r2SCAN+rVV10 run on Rb₄Te₃S₃ (P1, No. 1) finished: net magnetic moment = 0.00 μB per atom
r²SCAN run on SmYbHf₂Si₈C₃N₁₁ (P1, No. 1) (remark: 4f moments left out) finished: net magnetic moment = 0.00 μB per atom
r²SCAN run on ScTiRuIr (F4̄3m, No. 216) finished: net magnetic moment = 0.00 μB per atom
r2SCAN+U run on AlCrV₂O₈ (C2/m, No. 12) finished: net magnetic moment = 0.00 μB per atom
r²SCAN run on antiperovskite Sc₃InN (Pm3̄m, No. 221) finished: net magnetic moment = 0.00 μB per atom
HSEsol run on Cu₂Hg₃Ga₂S₂Cl₆ (C2/c, No. 15) finished: net magnetic moment = 0.00 μB per atom
r²SCAN run on ZnBe₇O₈ (P3m1, No. 156) finished: net magnetic moment = 0.00 μB per atom
HSE run on wurtzite-stannite Cu₂ZnGeS₄ (Pmn2₁, No. 31) finished: net magnetic moment = 0.00 μB per atom
r2SCAN+rVV10 run on Cs₃InBiAs (Ima2, No. 46) finished: net magnetic moment = 0.00 μB per atom
r²SCAN run on Ti₄GeB₄N (R3m, No. 160) finished: net magnetic moment = 0.00 μB per atom
r²SCAN run on Pt₂HgSb (Pbcm, No. 57) finished: net magnetic moment = 0.00 μB per atom
r²SCAN run on MgB₂C₂N₂ (P3̄m1, No. 164) finished: net magnetic moment = 0.00 μB per atom
r²SCAN run on VMn₅Al₂Si₁₀ (P2, No. 3) finished: net magnetic moment = 0.00 μB per atom
r²SCAN run on TbScSe2 (P-3m1) (remark: 4f moments left out) finished: net magnetic moment = 0.00 μB per atom
r2SCAN+rVV10 run on InSn₃Sb (Cc, No. 9) finished: net magnetic moment = 0.00 μB per atom
revTPSS run on WFe₅Al₂ (R3̄m, No. 166) (remark: the magnetic order is undecided) finished: net magnetic moment = 0.50 μB per atom
r2SCAN+rVV10 run on K2PdH6 (Fm-3m) finished: net magnetic moment = 0.00 μB per atom
r²SCAN run on TiP2O7 (Pa-3) finished: net magnetic moment = 0.00 μB per atom
r2SCAN+rVV10 run on MgSnO2 (Pca21) finished: net magnetic moment = 0.00 μB per atom
r2SCAN+rVV10 run on Cu₂Se (P42₁2, No. 90) finished: net magnetic moment = 0.00 μB per atom
r²SCAN run on HoTm₆S₈ (Fm3̄m, No. 225) (remark: 4f moments left out) finished: net magnetic moment = 0.00 μB per atom
r2SCAN+U run on MgNi₉Ge₂AsO₁₆ (R3̄m, No. 166) (remark: the magnetic order is undecided) finished: net magnetic moment = 0.20 μB per atom
r²SCAN run on Mg2Fe3Si3N8 (C2) (remark: the magnetic order is undecided) finished: net magnetic moment = 0.25 μB per atom
r2SCAN+U run on Hg₃WO₄ (C2/c, No. 15) finished: net magnetic moment = 0.00 μB per atom
r²SCAN run on Sm₂IrO₆ (I4₁/a, No. 88) (remark: 4f moments left out) finished: net magnetic moment = 0.00 μB per atom
r²SCAN run on SrCuBS₄ (P4₂/mnm, No. 136) finished: net magnetic moment = 0.00 μB per atom
r²SCAN run on Ga₂Si₂O₇ (C2/m, No. 12) finished: net magnetic moment = 0.00 μB per atom
r²SCAN run on Ta₂Nb₄C₅N (C2/m, No. 12) finished: net magnetic moment = 0.00 μB per atom
r²SCAN run on MgB₁₂C₂ (Imma, No. 74) finished: net magnetic moment = 0.00 μB per atom
r²SCAN run on RhCuAl₃ (P3m1, No. 156) finished: net magnetic moment = 0.00 μB per atom
r2SCAN+U run on MgVO₂ (I4₁/amd, No. 141) finished: net magnetic moment = 0.00 μB per atom
r2SCAN+rVV10 run on LiZr3Co3SnBi2 (P3m1) finished: net magnetic moment = 0.00 μB per atom